compound, symmetry, case, method, strain-induced change in total energy [meV atom⁻¹], mean in-plane stress (negative in compression) [GPa]
wurtzite ZnSe, P63mc, +3% biaxial strain in the (0001) plane, PBEsol, 14.99, 3.541